Computed values

- Sb10Se3 (space group R-3m): r2SCAN+D3(BJ) lattice constant a 4.225 Å, lattice constant c 73.94 Å
- MgHgSe2 (space group Cm): r²SCAN energy of formation -0.84 eV per atom
- Sc4NiIn3 (space group P4/mmm), lead incorporated on the indium sublattice (site 1 of 2), 1 out of 12: r²SCAN lattice constant a 3.202 Å, lattice constant c 16.20 Å, mean distance from the doped site to its 12 nearest neighbours 3.188 Å, change in volume per atom 0.466 %
- SrPdSb (space group P-6m2), (11-20) slab, film thickness 9.1 Å: r²SCAN density of states within about 0.2 eV of the Fermi level 0.691 states/eV per atom
- HgTl4S2 (space group P-1), (100) slab, film thickness 7.8 Å: r2SCAN+SOC (remark: doubtful: it includes the strain energy of another functional's geometry) surface energy 0.20 J/m²
- Ag2In, thin (101)-oriented layer, approximately 8 Å thick, {610} in cubic notation, with gold replacing the outermost indium: HISS computed band gap 0.00 eV
- TlIn4I5 (space group Immm), (100) slab, film thickness 9.6 Å: GGA-PBEsol surface energy 0.13 J/m²
- Pd5Au3 (space group Cmmm): r2SCAN+rVV10 density of states within about 0.4 eV of the Fermi level 1.083 states/eV per atom
- L12 NbRu3, scandium incorporated on the niobium sublattice, 1 out of 8: r²SCAN density of states within about 0.4 eV of the Fermi level 1.108 states/eV per atom
- ZrS2 (zirconium disulphide) (space group P63mc), yttrium incorporated on the zirconium sublattice, 1 out of 8: HSE06+D3(BJ) (remark: doubtful: it includes the strain energy of another functional's geometry) substitution energy 0.82 eV
- B2Al3In3Sb4As4 (space group C2): r²SCAN mean distance from Al to its 4 nearest neighbours 2.588 Å, mean distance from In to its 4 nearest neighbours 2.696 Å
- Hf3Ti3GeSi2 (space group P-62m): GGA-PBEsol density of states within about 0.2 eV of the Fermi level 0.542 states/eV per atom, shear modulus (Hill average) 92.21 GPa, Young's modulus (Hill average) 229.9 GPa, elastic constant C11 276.5 GPa, elastic constant C12 81.53 GPa, elastic constant C13 110.4 GPa
- cubic rubidium hexaiodopalladate(IV), (111) slab, film thickness 6.4 Å: SCAN+rVV10 electron affinity 5.14 eV
- SrCa2Cu9 (space group C2/m), silver incorporated on the copper sublattice (site 2 of 3), 1 out of 27: MS1 (remark: doubtful: it includes the strain energy of another functional's geometry) substitution energy -0.04 eV
- Cs2TiF4Cl2 (space group C2/m), (010) surface, 10.3 Å film: HISS+SOC computed band gap 5.45 eV
- Sr4Pd5Zn3 (space group P-6m2), Au substituting for Pd (site 2 of 4), 1 in 15: r²SCAN density of states within about 0.4 eV of the Fermi level 0.392 states/eV per atom
- V8Rh (space group I4/mmm), neutral V vacancy (next to 8 V), 27-atom cell, Rh-rich: vdW-DF3-opt2 (remark: doubtful: it includes the strain energy of another functional's geometry) defect formation energy 2.73 eV
- Pt2NiCu5 (space group R3m), (11-20) slab, film thickness 6.6 Å: EAM (force field) surface energy 2.17 J/m²
- Ti2NbZn3 (space group P4/mmm), (110) slab, film thickness 7.9 Å: HSE work function 4.00 eV
- Ge (germanium) (space group P-3m1), substitutional molybdenum impurity, 1 out of 36: PBEsol+SOC net spin moment of the cell 1.989 μB, largest spin moment on one atom 1.538 μB, largest orbital moment on one atom, in size 0.005 μB
- Zr3In (space group P63/mmc), (10-10) surface, 10.8 Å film: r²SCAN density of states within about 0.2 eV of the Fermi level 0.893 states/eV per atom
- CsAc2F7 (space group Cmmm), (100) slab, film thickness 15.5 Å: HSE ionization potential 8.75 eV
- NbCoC2 (space group P4/mmm): r²SCAN volume 10.0 Å³ per atom
- Ta2Si (ditantalum silicide) (space group I4/mcm), hafnium incorporated on the tantalum sublattice, 1 out of 16: r2SCAN+D3(BJ) density of states within about 0.4 eV of the Fermi level 0.530 states/eV per atom
- PdPt5CoAl2 (space group Fmm2): SOGGA (remark: doubtful: it includes the strain energy of another functional's geometry) energy of mixing from Pd6CoAl2 and Pt6CoAl2 in the Fmmm structure 2.063 meV/atom
- Cu2CdSiS4 (space group Pmn21), Co substituting for Cd, 1 in 4: HSE substitution energy -0.21 eV
- Ca2LaNi (space group P4mm): GGA-PBEsol computed band gap 0.00 eV
- Li3PS4 (lithium tetrathiophosphate) (space group Pmn21), antimony incorporated on the sulfur sublattice (site 1 of 3), 1 out of 16: r²SCAN net spin moment of the cell 1 μB, largest spin moment on one atom 0.309 μB
- SrTiIr (space group P4/nmm), molybdenum incorporated on the titanium sublattice, 1 out of 8: GGA-PBEsol substitution energy 1.42 eV
- MgRh3In2 (space group Cmmm), (010) slab, film thickness 20.1 Å: r²SCAN density of states within about 0.2 eV of the Fermi level 0.374 states/eV per atom
- BaRuSbO6 (space group P312): r²SCAN largest spin moment on one atom 2.048 μB
- tellurobismuthite (dibismuth tritelluride), antimony incorporated on the tellurium sublattice (3-fold site), 1 out of 21: rev-vdW-DF2 substitution energy 0.86 eV